Within DFT (PBEsol), the Ge1 Si1 Sn1 (100) surface (C2/m) (d_slab = 12.4 Å, hydrogen termination) is found to have an ionization potential (IP) of 4.27 eV.